* MgCr2TiO6 in R3: r²SCAN+U magnetic moment 0.6 μ_B/atom
* FeSeCl7 in P1: r²SCAN+rVV10 magnetic moment 0.0 μ_B/atom
* FeSi in Pm-3m: DFT (r2SCAN) magnetic moment 0.0 μ_B/atom; vs experiment: FeSi (phase not stated): saturation moment per atom 0.1 μB (5 K, disordered alloy, per Fe atom, magnetisation measurements)
* LaRu2IrBe2 in Cmmm: DFT (r2SCAN) magnetic moment 0.0 μ_B/atom